Calculated properties

bilayer of GaSe-type GaInTe2 (Te-In-Ga-Te from the bottom) on GaSe-type GaInTe2 (Te-Ga-In-Te from the bottom) sliding from AbbA BccB to AbbA CaaC stacking, stacking notation starts at the bottom, capitals mark anions
functional: LDA
remark: not checked against measurements; the LDA lacks long-range dispersion
interlayer binding energy: 10.62 meV/Å^2

MoS2 (3 layers, stacking AbA/BaB/AbA), stacking notation starts at the bottom, capitals mark anions
functional: optB86b-vdW
remark: not checked against measurements; this method probably binds layers somewhat too strongly
binding energy per interface between layers: 25.30 meV/Å^2